Computed values

MgO, Nb dopant on a Mg site, net magnetization 0 μB (q = +3), 1 μB (q = +2) by HISS (remark: such values missed their lab check) → FWHM at 0 K of the luminescence from hole capture by a centre of charge +2 0.77 eV
AlN, N vacancy adjacent to a Ge dopant on an Al site, spin-polarized, total moment 1 μB at charge state -1 and 0 μB at charge state -2, not the lowest-energy structure but a metastable one at charge state -1 by r2SCAN (remark: one charge is never the lowest (negative U); such values missed their lab check) → FWHM at 0 K of the luminescence from hole capture by a centre of charge -2 0.46 eV
ordered Hf0.5Zr0.5O2 [Pc, No. 7], H interstitial adjacent to a W dopant on a Hf site, spin-polarized, total moment 1 μB at charge state 0 and 2 μB at charge state -1, not the lowest-energy structure but a metastable one at charge state 0 by r2SCAN (remark: the host also self-traps holes; such values missed their lab check) → FWHM at 0 K of the luminescence from hole capture by a centre of charge -1 0.51 eV
monoclinic Ga2O3, Ga vacancy adjacent to a Mg dopant on a Ga site, at Ga sites with 4 O neighbors (average 1.84 Å) and 6 O neighbors (average 2.00 Å), spin moment 2 μB in the -2 charge state and 1 μB in the -3 charge state, with the -2 charge state in a metastable structure by HISS (remark: the pair isn't bound at some charges; an unsure charge correction; the host also self-traps holes; its two charges lie on unlike sites; such values missed their lab check) → FWHM at 0 K of the luminescence from hole capture by a centre of charge -3 0.53 eV